First-principles data

[ωB97M-V//ωB97X-D3(BJ)] gaseous Zr(OMe)3(CO), name: carbonyltrimethoxozirconium (remark: not checked against measurements): EA_adiab = 0.84 eV